Calculated properties

Formula; Symmetry; Theory; Formation energy per atom [eV per atom]
B3As2O6F3; R-3c, No. 167; HSE; -2.1
IrIn15Sb16; I-4m2, No. 119; r²SCAN+rVV10; -0.1
Tb3Ni4P4; Immm; r²SCAN; -1.3
monoclinic TlGaS2; C2/c; r²SCAN+rVV10; -0.8
Lu2O2(CO3); Cmcm; r²SCAN; -3.0
Sr16CuZr7O32; P2/m; r²SCAN0; -3.2
Zr3Ni2CuSn3; Imm2, No. 44; r²SCAN+rVV10; -0.6
Pr2SiO4Te; Pbcm; r²SCAN; -3.2
Sr7Sc16TeSe32; C2/m, No. 12; HSEsol; -1.9
Na4Mn11O24; C2/m, No. 12; r²SCAN+U; -1.9
ordered CeGe0.5Si0.5; P2_1/m, No. 11; r²SCAN; -0.8
SrMo2O4(AsO4)2; P2_1/c, No. 14; r²SCAN; -2.0
Zn2P2S6; P-1, No. 2; HSE; -0.5
TiGaAl2; I4/mmm, No. 139; r²SCAN; -0.4
Cu3Ga; P6_3/mmc, No. 194; r²SCAN; -0.1
NbTe2; R-3c; r²SCAN+D4; -0.5
CuSiAsS; P3m1; HSE; -0.4
InWO4; P2/c, No. 13; r²SCAN+U; -2.0
W2Mo3Si3; I4/m; r²SCAN; -0.3
Na3YI2Br4; P2_1/c, No. 14; r²SCAN; -1.8
LiAg24Ca7F48; Cm, No. 8; r²SCAN; -2.0
GaClF2; P2_1/c, No. 14; r²SCAN+rVV10; -2.4
La4CuAu2As8; Cm, No. 8; r²SCAN; -1.0
CsCuSiS3; C2/m, No. 12; r²SCAN+rVV10; -0.9